- Pt4CuAl3 in Fmmm, #69, (100) facet, slab thickness = 9.9 Å: PBEsol (remark: doubtful) density of states within about 0.2 eV of the Fermi level 0.386 states/eV per atom
- AuSn4Sb2 in C2/m, (100) surface, 11.9 Å film: r2SCAN (remark: doubtful) density of states within about 0.2 eV of the Fermi level 0.392 states/eV per atom
- Mo3Co2NiSi3 in P3m1: PBEsol density of states within about 0.2 eV of the Fermi level 0.622 states/eV per atom, shear modulus (Hill average) 34.00 GPa, Young's modulus (Hill average) 96.69 GPa, elastic constant C11 249.4 GPa, elastic constant C12 197.4 GPa, elastic constant C13 165.0 GPa
- orthorhombic YPdAl, (001) facet, slab thickness = 15.3 Å: HSE03 density of states within about 0.2 eV of the Fermi level 0.523 states/eV per atom
- MnCoGe in Pnma, (001) surface, 7.0 Å film: r2SCAN density of states within about 0.2 eV of the Fermi level 0.651 states/eV per atom, spin polarisation near the Fermi level -24.27 %, largest spin moment on one atom 3.785 μB
- Hf2PdCu in P4/mmm, #123: SCAN+rVV10 density of states within about 0.2 eV of the Fermi level 0.823 states/eV per atom, mean Fermi velocity 3.497 10⁵ m/s
- ScCoP in Pnma, #62, (010) facet, slab thickness = 7.4 Å: PBEsol density of states within about 0.2 eV of the Fermi level 0.625 states/eV per atom
- Pd4Au3, thin film exposing the (001) face, parent-cubic {110} orientation, with a thickness of about 10 Å: OFR2 density of states within about 0.2 eV of the Fermi level 1.162 states/eV per atom